First-principles data

Crystal & Case & Method & Remark & Initial-state O 1s binding-energy shift (relative to its element's mean in the defect-free film) [eV] & Initial-state O 1s binding-energy shift (relative to the same atom without the defect) [eV] \\
\hline
amorphous InGaZnO4 of low density (4.75 g/cm³) & O atom (bonded to 2 In and 1 Ga; 3.09 Å from the defect) at an O vacancy (charge 0; the missing O was bonded to 3 In; nearest metals In at 1.7 Å, In at 1.9 Å, In at 2.0 Å, Zn at 3.1 Å and Zn at 3.4 Å) & r²SCAN & not checked against measurements; a learned potential made the glass; with the core hole its sign may differ & -0.53 & 0.12 \\